Calculated properties

Formula & Symmetry & Theory & Result \\
\hline
Ce3Tl5 & Cmcm & DFT-r2SCAN & average Bader charge of Ce 1.37 e; average Bader charge of Tl -0.82 e \\
Zr4InN & P2/m, no. 10 & DFT-r2SCAN & elastic constant C46 13.2 GPa \\